Calculated properties

L12 scandium trialuminide, point defect Cr_Al; r2SCAN meta-GGA (remark: not checked against measurements); strain derivative of the defect formation energy for uniaxial stress along [100] (tensile strain positive), maximum over defect orientations -8 meV/%